DFT results

Compound  Space group  Case  Theory  Result
CsCrTe2  R-3m  neutral V_Te center, 28-atom simulation cell  hybrid DFT (HSE06)  calculated largest Eg near the Fermi energy 0.543 eV; calculated HOMO-LUMO gap 0.000 eV; net μ_spin per cell 23 Bohr magnetons; maximum local spin moment 3.715 Bohr magnetons
MgCdSSe  Pmc2_1  Te_Se center, 1 out of 8  hybrid DFT (HSE06)  calculated largest Eg near the Fermi energy 2.685 eV; calculated HOMO-LUMO gap 2.685 eV